Crystal  Symmetry  System  Theory  Remark  Result
monoclinic LaAs2P3  P2_1/m  valence-band holes  r2SCAN with spin–orbit coupling  The undoped crystal's own electrons and holes change the coefficient by 10 μV/K or more up to 10²⁰ per cm³ at 300 K, up to 10²⁰ at 600 K and up to 10²⁰ at 900 K, and the second set's often at heavier doping and lower temperature too. Those values, of which some even have their sign reversed, hang on the overlap, and on giving electrons and holes the same relaxation time. r2SCAN can close a real gap. HSE06 gives these bands a gap of 0.09 eV  Seebeck coefficient S at T = 900 K and doping concentration 1e+18 cm⁻³ -6 uV/K; Seebeck coefficient S at T = 900 K and doping concentration 1e+19 cm⁻³ -3 uV/K
VCr2Si  Ama2  -  r2SCAN with spin–orbit coupling  -  MAE per unit volume 0.0045 MJ/m³; magnetic anisotropy energy (MAE) 0.0013 meV per magnetic atom
triclinic ZnGaAlTeSe3  P1  -  r2SCAN+rVV10 and r2SCAN  -  polaronic hole mass 0.56 m₀
monoclinic Mg2TaN3  C2/m  W_Ta center  r2SCAN with HSE06 band edges  further charges may be stable  (0/1+) charge transition level below the CBM 0.25 eV
trigonal NaGdHgF6  P3  -  r2SCAN with spin–orbit coupling  -  orbital moment per Gd atom (M ∥ c) 0.013 μB; m_orb(Gd) for M ∥ a 0.013 μB
Sr5Pt2Zn5  C2/m  -  r²SCAN  -  principal component of the electric field gradient at the platinum site 17.5 ×10²¹ V/m²; η of the EFG at Pt 0.18
A-site-ordered perovskite CaCu3Mn4O12  -  for T = 600 K  r2SCAN+U  -  percent 4-phonon contribution to τ⁻¹ of heat-carrying phonons 9; coherence contribution to lattice thermal conductivity in percent 12
rhombohedral Ca2Ir3Ga  R-3m  Mössbauer hyperfine parameters of 193Ir  r²SCAN  -  ΔEQ(Ir) -4.11 mm/s; principal component of the electric field gradient at the iridium site -26.3 ×10²¹ V/m²; η of the EFG at Ir 0.27
tetragonal Mn2Ni9Ir  P4/mmm  -  r2SCAN with spin–orbit coupling  -  orbital moment per Mn atom (M ∥ c) 0.014 μB; orbital moment per Ir atom (M ∥ c) 0.178 μB; m_orb(Mn) for M ∥ a 0.015 μB; m_orb(Ir) for M ∥ a 0.201 μB
monoclinic Cu2HfTe2S  C2/m  -  r2SCAN shifted to the HSE06 gap  -  direct optical absorption onset E_onset at 10 μm⁻¹ 1.62 eV
inverse spinel zinc orthostannate  P4_122  Sb_Sn center, under the most favorable growth conditions for the defect  r2SCAN with HSE06 band edges  further charges may be stable  energy of defect formation with the Fermi level at the gap centre -1.13 eV
tetragonal SrIr4In6  I-42m  -  r²SCAN  -  magnitude of the Ir quadrupole coupling constant 389 MHz; max. NQR freq. (Ir) 195 MHz
Ti3FePd2Al3  P-62m  -  r2SCAN with spin–orbit coupling  -  MAE per unit volume -0.16 MJ/m³
rhombohedral SrAg2Au  R3m  -  r²SCAN  -  principal component of the electric field gradient at the gold site 21.7 ×10²¹ V/m²; η of the EFG at Au 0.00
monoclinic Y6IrTe5  C2/m  Mössbauer hyperfine parameters of 193Ir  r2SCAN+rVV10  -  ΔEQ(Ir) 1.93 mm/s; principal component of the electric field gradient at the iridium site 12.5 ×10²¹ V/m²; η of the EFG at Ir 0.04
trigonal BaMg5Sb4  P-3m1  valence-band holes  HSE06 with spin–orbit coupling  -  (PF/τ)_max (600 K) 10 ×10¹⁰ W/(m K² s); (PF/τ)_max (900 K) 18 ×10¹⁰ W/(m K² s)